With r2SCAN+rVV10, we obtain for LaTe2 in Immm a hole mass (along b) of 0.21 m_e, a hole mass (along a) of 0.67 m_e and a hole mass (along c) of 5.1 m_e.

With r2SCAN+U, we obtain for rhombohedral Cu2Ti3SbP6O24 in R3, No. 146 a density of 3.54 g/cm³.

Calculations on monoclinic InPtSr3 in C2/m, No. 12 with r²SCAN yield an elastic constant (C44) of 18.3 GPa, an elastic constant (C55) of 12.8 GPa, an elastic constant (C66) of 15.1 GPa, an elastic constant (C15) of -3.1 GPa, an elastic constant (C25) of 0.8 GPa and an elastic constant (C35) of 2.6 GPa.

Calculations on monoclinic V2TeSe3 in Pm, No. 6 with r2SCAN+rVV10 yield a bulk modulus of 40 GPa.

With r²SCAN, we obtain for orthorhombic Zn2Au2La3Si4 in Immm, No. 71 an elastic constant (C44) of 68.8 GPa, an elastic constant (C55) of 58.8 GPa and an elastic constant (C66) of 52.3 GPa.

With r²SCAN, we obtain for tetragonal ZnTh2 in I4/mcm, No. 140 an elastic constant (C11) of 102 GPa, an elastic constant (C12) of 52.2 GPa, an elastic constant (C13) of 55.1 GPa, an elastic constant (C33) of 100 GPa, an elastic constant (C44) of 37.8 GPa and an elastic constant (C66) of 37.8 GPa.

Calculations on monoclinic GaLa2N3 in C2/c, No. 15 with HSE yield a calculated band gap of 2.62 eV.

Calculations on tetragonal NOClF4 in I4cm, No. 108 with r2SCAN+rVV10 yield a hole mass (in the ab plane) of 7.5 m_e and a hole mass (along c) of 22 m_e.

Calculations on PaP2S6 in P42/m with r2SCAN+rVV10 yield an electrons per atom (filled shells, Pa 6d) of 2.3, an electrons per atom (filled shells, Pa 5f) of 1.8, a band centre from the valence band top (filled shells, Pa 5f) of -1.28 eV, an electrons per atom (filled shells, P 3p) of 2.9, an electrons per atom (filled shells, S 3p) of 4.4 and a band centre from the valence band top (filled shells, S 3p) of -3.76 eV.

With r2SCAN+rVV10, we obtain for monoclinic C16H32N2O9 in C2, No. 5 a formation energy of -0.42 eV/atom.

Calculations on tetragonal GaZnAu2La in I-4m2, No. 119 with r²SCAN (remark: metallic, and in good metals electrons carry most of the heat) yield a bulk over shear modulus of 6.38, a longitudinal sound speed of 3.35 km/s, a transverse sound speed of 1.20 km/s, a mean sound speed of 1.37 km/s, a Debye temperature of 148 K and a minimum lattice thermal conductivity of 0.42 W/(m K).

With r2SCAN + SOC, we obtain for tetragonal Zr2Ba3O7 in I4/mmm, No. 139 a valence spin splitting of 0.00 meV, a valence spin splitting coefficient α of 0.00 eV Å, a conduction spin splitting of 0.00 meV and a conduction spin splitting coefficient α of 0.00 eV Å.